| crystal | symmetry | system | theory | result |
|---|---|---|---|---|
| ilmenite-type ZnSnO3 | R-3 | Ge substituting for Zn, 1 in 8 | HSE06 hybrid DFT | lattice constant a 5.319 Å; c 14.28 Å; ⟨d⟩ from the doped site to its 6 NNs 2.278 Å; relative change in volume per atom 2.147 % |
| Ru3Ta3Ni2 | P4mm | - | r2SCAN meta-GGA | lattice constant a 3.870 Å; c 7.739 Å; calculated density 13.80 g/cm³; mean distance to the closest neighbouring atom 2.641 Å; mean separation ⟨d⟩ between tantalum and its 12 closest neighbors 2.790 Å |
| CuO | I4/m | Al substituting for Cu, 1 in 16 | r2SCAN meta-GGA | lattice constant a 6.833 Å; c 3.895 Å; ⟨d⟩ from the doped site to its 4 NNs 1.855 Å; relative change in volume per atom 0.652 % |
| PdIrSi2 | Pmc2_1 | - | r2SCAN meta-GGA | lattice constant a 3.484 Å; lattice parameter b 6.100 Å; c 5.463 Å; calculated density 10.15 g/cm³; mean distance to the closest neighbouring atom 2.410 Å; shortest interatomic contact 2.398 Å |